Computed values

At the DFT (LDA) level, Nb$_{4}$CN$_{3}$ [Pm] shows a D(E) averaged from about 0.2 eV below to about 0.2 eV above E$_{F}$ of 0.437 states/eV per atom.
At the DFT (PBEsol) level, intermetallic TiCoAl [I4mm] (uniaxial [001] strain of -1.5%) shows a D(E) averaged from about 0.2 eV below to about 0.2 eV above E$_{F}$ of 0.956 states/eV per atom, an average v$_{F}$ of 2.236 10⁵ m/s, a Drude ħω_p (rms average over x, y and z) of 3.433 eV, a ħω_p,ab of 3.336 eV, a c-axis unscreened plasma energy of 3.619 eV and a direction-averaged resistivity scaling figure of merit (ρ$_{0λ}$) of 11.94 10⁻¹⁶ Ω m².
At the DFT (r2SCAN) level, intermetallic RhCu$_{2}$Al$_{3}$ [Cmmm] shows a D(E) averaged from about 0.2 eV below to about 0.2 eV above E$_{F}$ of 0.205 states/eV per atom and a direction-averaged resistivity scaling figure of merit (ρ$_{0λ}$) of 14.95 10⁻¹⁶ Ω m².
At the rMS-RPBEl level, LiPdP [F-43m] shows a D(E) averaged from about 0.2 eV below to about 0.2 eV above E$_{F}$ of 0.518 states/eV per atom and an average v$_{F}$ of 7.290 10⁵ m/s.
According to DFT (PBEsol), intermetallic TiPd$_{4}$ [I4/m] (using the CrPd$_{4}$ cell parameters) has a D(E) averaged from about 0.2 eV below to about 0.2 eV above E$_{F}$ of 0.996 states/eV per atom.
At the DFT (r2SCAN) level, strontium silver silicide (SrAgSi$_{3}$) [I4mm] shows a D(E) averaged from about 0.2 eV below to about 0.2 eV above E$_{F}$ of 0.220 states/eV per atom.
According to DFT (PBEsol), MnCoTe [F-43m] (-1.5% uniaxial strain along [111]) has a D(E) averaged from about 0.2 eV below to about 0.2 eV above E$_{F}$ of 0.410 states/eV per atom, an average v$_{F}$ of 4.701 10⁵ m/s, a spin polarization P close to the Fermi level of 100 %, a largest local spin magnetic moment μ$_{spin}$ of 3.429 Bohr magnetons, a strain energy per atom of 1.656 meV atom⁻¹ and a uniaxial stress σ (positive in tension) of -2.244 GPa.
According to hybrid DFT (HSE06), hexagonal WC [P$\bar{6}$m2] (ε$_{biax}$ = +1.5% in the (11$\bar{2}$0) plane) has a D(E) averaged from about 0.2 eV below to about 0.2 eV above E$_{F}$ of 0.084 states/eV per atom, a strain energy per atom of 13.89 meV atom⁻¹ and an average of the two in-plane principal stresses (tension taken as positive) of 14.21 GPa.
At the DFT (r2SCAN) level, Zr3Te [Pm-3n] (on the lattice of Ti3Te) shows a D(E) averaged from about 0.2 eV below to about 0.2 eV above E$_{F}$ of 1.076 states/eV per atom.
According to DFT (r2SCAN), intermetallic YNi$_{3}$Au$_{2}$ [P6/mmm] (using the YNi$_{3}$Cu$_{2}$ cell parameters) has a D(E) averaged from about 0.2 eV below to about 0.2 eV above E$_{F}$ of 0.725 states/eV per atom, a spin polarization P close to the Fermi level of -41.32 % and a largest local spin magnetic moment μ$_{spin}$ of 0.185 Bohr magnetons.
According to hybrid DFT (HSE06), intermetallic MgSn$_{5}$ [P$\bar{6}$2m] (remark: doubtful: differences from other cells or methods may come from unequal k-meshes, smearings or other settings) has a D(E) averaged from about 0.2 eV below to about 0.2 eV above E$_{F}$ of 0.489 states/eV per atom.
At the DFT (r2SCAN) level, Y2ZrP3 [I4/mmm] (-0.5% biaxial strain in the (001) plane) shows a D(E) averaged from about 0.2 eV below to about 0.2 eV above E$_{F}$ of 0.250 states/eV per atom, a strain energy per atom of 0.915 meV atom⁻¹ and an average of the two in-plane principal stresses (tension taken as positive) of -1.398 GPa.
At the hybrid DFT (HSE06) level, intermetallic NaRhGa [P4/nmm] shows a D(E) averaged from about 0.2 eV below to about 0.2 eV above E$_{F}$ of 0.197 states/eV per atom, a Voigt–Reuss–Hill shear modulus of 16.72 GPa, a Young's modulus (Voigt–Reuss–Hill average) of 42.95 GPa, a C$_{11}$ of 101.3 GPa, a C$_{12}$ of 23.68 GPa and a C$_{13}$ of 13.27 GPa.
At the hybrid DFT (HSE06) level, Mo2Cu [I4/mmm] (on the lattice of Mo2Al) shows a D(E) averaged from about 0.2 eV below to about 0.2 eV above E$_{F}$ of 0.720 states/eV per atom and an average v$_{F}$ of 4.434 10⁵ m/s.
According to rev-vdW-DF2, rhodium copper telluride (RhCuTe$_{4}$) [P2/m] (uniaxial [100] strain of +1.6%) has a D(E) averaged from about 0.2 eV below to about 0.2 eV above E$_{F}$ of 0.299 states/eV per atom.
According to vdW-DF-cx, aluminum germanide (Al$_{3}$Ge) [Fm$\bar{3}$m] (remark: doubtful: the k-mesh, or the interpolation on it, may be too coarse) has a D(E) averaged from about 0.2 eV below to about 0.2 eV above E$_{F}$ of 0.392 states/eV per atom and an average v$_{F}$ of 12.11 10⁵ m/s.
According to mBEEF, calcium palladium boride (CaPd$_{3}$B) [P4mm] (+3% [001]/[110] shear strain) has a D(E) averaged from about 0.2 eV below to about 0.2 eV above E$_{F}$ of 0.385 states/eV per atom, a strain energy per atom of 0.653 meV atom⁻¹ and a tangential stress of 0.415 GPa.
At the LAK level, VPd3 [Pm-3m] (+1.5% uniaxial strain along [111]) (remark: not the ground state) shows a D(E) averaged from about 0.2 eV below to about 0.2 eV above E$_{F}$ of 1.225 states/eV per atom, an average v$_{F}$ of 2.543 10⁵ m/s, a spin polarization P close to the Fermi level of 76.37 % and a largest local spin magnetic moment μ$_{spin}$ of 1.791 Bohr magnetons.
At the DFT (LDA) level, intermetallic LaPt$_{3}$Ga$_{4}$ [P4/mmm] shows a D(E) averaged from about 0.2 eV below to about 0.2 eV above E$_{F}$ of 0.461 states/eV per atom.
According to WC, intermetallic Ni$_{2}$In$_{3}$ [P$\bar{3}$m1] has a D(E) averaged from about 0.2 eV below to about 0.2 eV above E$_{F}$ of 0.331 states/eV per atom.
At the DFT (PBEsol) level, hafnium niobium molybdenum carbide (HfNbMo$_{2}$C$_{4}$) [Cmmm] shows a D(E) averaged from about 0.2 eV below to about 0.2 eV above E$_{F}$ of 0.402 states/eV per atom, a Voigt–Reuss–Hill shear modulus of 201.5 GPa, a Young's modulus (Voigt–Reuss–Hill average) of 499.3 GPa, a ν (Hill average) of 0.239, a polycrystalline longitudinal sound velocity of 7.736 km/s and a shear sound speed (polycrystalline) of 4.530 km/s.
At the DFT (PBEsol) level, Sn4CdTe5 [I4] (on the lattice of Sn4GeTe5) shows a D(E) averaged from about 0.2 eV below to about 0.2 eV above E$_{F}$ of 0.129 states/eV per atom.
At the DFT (LDA) level, NiCu4 [I4/m] (+2.4% biaxial strain in the (001) plane) shows a D(E) averaged from about 0.2 eV below to about 0.2 eV above E$_{F}$ of 0.434 states/eV per atom, a strain energy per atom of 5.458 meV atom⁻¹ and an average of the two in-plane principal stresses (tension taken as positive) of 3.103 GPa.
At the optB88-vdW level, SnHgSeTe [Pmc2$_{1}$] shows a D(E) averaged from about 0.2 eV below to about 0.2 eV above E$_{F}$ of 0.281 states/eV per atom, a Voigt–Reuss–Hill shear modulus of 12.79 GPa, a Young's modulus (Voigt–Reuss–Hill average) of 32.94 GPa and a ν (Hill average) of 0.288.